{"compound": "HfZr3Se2Te6", "space_group": "P2/m, monoclinic", "method": "mBEEF", "DOS within ~0.4 eV of E_F [states/eV per atom]": 0.208}
{"compound": "orthorhombic NiTiSi", "system": "under +2.4% shear between [010] and [001]", "method": "GGA-PBEsol", "DOS within ~0.4 eV of E_F [states/eV per atom]": 0.533, "strain-induced change in total energy [meV atom⁻¹]": 2.825, "shear stress τ [GPa]": 2.943}
{"compound": "GaRhSc", "space_group": "Pnma, orthorhombic", "method": "r2SCAN+SOC", "DOS within ~0.4 eV of E_F [states/eV per atom]": 0.597}
{"compound": "Ni3TiGe2", "space_group": "P63/mmc, hexagonal", "system": "-2.4% axial strain in the [0001] direction", "method": "SCAN", "DOS within ~0.4 eV of E_F [states/eV per atom]": 0.638}
{"compound": "Ni4Pt4Fe5", "space_group": "I4/m, tetragonal", "method": "r²SCAN", "DOS within ~0.4 eV of E_F [states/eV per atom]": 0.771, "degree of spin polarisation around E_F [%]": -63.98, "maximum site-projected spin moment [Bohr magnetons]": 3.118}
{"compound": "Ti2HfN3", "space_group": "P21/m, monoclinic", "method": "rev-vdW-DF2", "DOS within ~0.4 eV of E_F [states/eV per atom]": 0.387}
{"compound": "Ni2CoWMoSi4", "space_group": "C2, monoclinic", "system": "pressure: 16 GPa", "method": "GGA-PBEsol", "DOS within ~0.4 eV of E_F [states/eV per atom]": 0.482}
{"compound": "Au3AlSbBi", "space_group": "P21/m, monoclinic", "method": "HSE06", "DOS within ~0.4 eV of E_F [states/eV per atom]": 0.295}
{"compound": "W6Ti7", "space_group": "R-3m, rhombohedral", "method": "SCAN+rVV10", "DOS within ~0.4 eV of E_F [states/eV per atom]": 1.092}
{"compound": "CrAu5", "space_group": "C2/m", "system": "+2% uniaxial strain along [001]", "method": "r²SCAN", "DOS within ~0.4 eV of E_F [states/eV per atom]": 0.341, "maximum site-projected spin moment [Bohr magnetons]": 3.903}
{"compound": "RhZnF6", "space_group": "P-3, trigonal", "method": "optPBE-vdW", "DOS within ~0.4 eV of E_F [states/eV per atom]": 0.644, "degree of spin polarisation around E_F [%]": -37.99, "maximum site-projected spin moment [Bohr magnetons]": 0.522}
{"compound": "Sr3Rh7Cu2", "space_group": "R-3m", "system": "at 2.5 GPa", "method": "HSE06", "DOS within ~0.4 eV of E_F [states/eV per atom]": 0.631}